Calculations on a free-standing 2D crystal of niobium(IV) sulfide with PBE+D2 yield a density of electronic states g(E) within roughly 0.2 eV on either side of the Fermi level of 0.598 states/eV per atom.
Calculations on a free-standing 2D crystal of tantalum disulphide (180°-twisted bilayer, S-on-S stacking) with rev-vdW-DF2 yield a density of electronic states g(E) within roughly 0.2 eV on either side of the Fermi level of 0.512 states/eV per atom and an adhesion energy between the two layers of 0.283 J m-2.